Computed values

| Crystal | Symmetry | Theory | Result |
|---|---|---|---|
| FeCo$_{2}$Pd | Pmm2 | MACE-MPA-0 (machine-learned potential) | incompressibility 164 GPa |
| Mo₃ReS₆Se₂ | No. 156 | LDA | electronic DOS in a window of about ±0.4 eV centered on the Fermi energy 0.239 states/eV per atom |